Calculated properties

[RPBE] Al/Al(111), single adatom at a B-type step with alternating Al and Co edge atoms (remark: the same calculation in r2SCAN+rVV10 missed its lab check on barriers; the adatom is metastable, as it's lower once it enters or rearranges the surface; the adatom is partly embedded, or the surface buckles under it; the clean slab's structure differs between functionals; the added element's arrangement is assumed): barrier to adatom hopping along the ascending step edge, on the lower terrace side = 0.799 eV